Computed values

compound	space group	case	theory	remark	result
a-SiO2 with 4.1 surface OH sites per nm²	-	etch step (*O)2SiF2 + HCl(g) + NH3(g) → (*O)SiClF2 + *OH + NH3(g) (HCl breaking the Si-O back bond, with NH3 as the proton's relay; once the site has reacted with 1 HF), at the Si that starts bonded to F at 1.57, F at 1.58, O at 1.60 and O at 1.61 Å, whose 1.61 Å bond breaks, 1.45 nm² cell	r2SCAN+rVV10	a proton is already shared or passed in the adsorbed state; one patch of a glass that a learned potential made; one site of one small amorphous model; the saddle covers only a later part of the step; the surface is metastable, as it has a lower form	zero-point vibrational energy (ZPVE) correction to the barrier height from the adsorbed state -0.08 eV
Fe_Ti–V_O pair at a (100)-oriented 180° domain wall of tetragonal BaTiO3	-	with a and b clamped to SrTiO3, charge +1, defect at (0.5, 0.5, 0.5) and (0.5, 0, 0.5) of the non-polar parent's cell, one defect per 65 Å² of wall, wall moving held flat	LDA on r2SCAN+rVV10 geometries	not checked against measurements; sensitive to the k-mesh; uncorrected for its images' field, which can attract the wall; may not be converged with the cell's length	easier-direction activation barrier for a domain-wall step across the defect 0.249 eV; activation energy for the domain wall to step through the defect (harder direction) 0.249 eV; maximum cumulative energy rise as the domain wall passes the defect, easier direction 0.356 eV; Ea for domain-wall motion past the defect (overall, hard direction) 0.356 eV
C	Fd-3m	Al on C's site next to O on C's site, charge 0, spin 1/2, about Cs symmetry, nucleus: C with 4 C at 1.53 to 1.55 Å, 2.32 Å from the atom with the most spin, mean of 2 alike	r2SCAN on HSE06 geometries	in a test radical the isotropic part was over 25% off the all-electron value	¹³C Fermi contact term a 45.9 MHz; ¹³C anisotropic hyperfine parameter b (A∥ = a + 2b) 5.19 MHz
reaction Ru(EtCp)(dmpd)(g) + 13/3 HCHO(g) → Ru(s) + 7 C2H2(g) + 13/3 CO(g) + 22/3 H2(g)	-	dmpd: 2,4-dimethylpentadienyl	ωB97M(2) with measured sublimation enthalpies	the same calculation in ωB97M-V missed its lab check	enthalpy change of the reaction at 298 K 16.17 eV
an O vacancy near the interface of HfSiO4 on Si(001)	-	2.7 Å into the amorphous HfSiO4 from interface 1, the upper (001) face of Si against HfSiO4, at a site bonded to 2 Hf + 1 Si	HSE06	one site in one model; shallow levels aren't counted; includes a wider rearrangement of the stack; a lower structure may be missing	q(EF = E_VBM), Si 2 e; q(EF = EC), Si 0.00 e
δ-ZnCl2(100)	-	reaction Zn(SMe2)* + SMe2(g) → Zn(SMe2)2* at a top Zn atom (originally bonded to 4 Cl), 1.82 nm² cell	RPBE//r2SCAN+rVV10	not checked against measurements; a state may be metastable	ΔE_rxn for the ligand-uptake step 0.46 eV
near-interface V_Si in a SiO2/Si0.75Ge0.25(110) stack (Si0.75Ge0.25 strained to Si)	-	6.5 Å into the Si0.75Ge0.25 from interface 2, at a site bonded to 2 Ge + 2 Si	HSE06	one site in one model; one charge is only metastable; this method missed its lab check	Et − Ev (+1/0), a-SiO2 3.59 eV; (+1/0) charge transition level below the CBM of amorphous SiO2 3.88 eV
aqueous-phase scission of the germanium–silicon bond in Ge(SiH3)2(OH)-SiH3 (a molecular model for SiGe) by the NH2O⁻ ion	-	3 further explicit waters, etchant at 1 mol/L, associative path	ωB97M-V/C-PCM//B3LYP-D4	this method missed its lab check; the change with temperature is unreliable; ωB97M-V's barriers for Ge and SiGe are far above those from measured etch rates	log10 of the Eyring rate constant per bond (s⁻¹) at 80 °C and 1 M etchant 0.1
a-InGaZnO (In:Ga:Zn = 4:2:3)	-	Zn atom (bonded to 4 O; 2.72 Å from the defect) at an O vacancy (charge +2; the missing O was bonded to 1 In, 1 Ga and 1 Zn; nearest metals In at 2.3 Å, Zn at 2.7 Å, Zn at 2.7 Å, Ga at 3.2 Å and Ga at 3.4 Å)	HSE06 on r2SCAN geometries	such values missed their lab check; a learned potential made the glass; includes a lasting rearrangement of the glass	⁶⁷Zn quadrupolar coupling constant C_Q -40.5 MHz
the gas-phase dissociative ionization e⁻ + Ni(OH)(dmamp) → Ni(OH) + dmamp⁺ (rearranged) + 2 e⁻	-	dmamp: 1-dimethylamino-2-methyl-2-propoxo	PBE0-D3(BJ)//ωB97X-D3(BJ)	not checked against measurements	0 K thermochemical threshold energy 9.17 eV
otherwise H-covered Si(110)	-	reaction Si(SiH3)4(g) → Si(SiH3)3* + SiH3* (dissociative adsorption) at two bonded surface atoms (bare Si and bare Si), 1.25 nm² cell	r2SCAN+rVV10	-	length of the new Si-Si bond in the product (shorter of two) 2.36 Å; length of the new Si-Si bond in the product (longer of two) 2.42 Å
an extra Ag atom in amorphous GeSe2	-	charge +1, mean over cells' lowest sites	r²SCAN	a learned potential made the glass; the guest binds to a flaw of the glass in some cells	net Bader charge of Ag 0.34 e; total spin moment M_tot 0.0 μ_B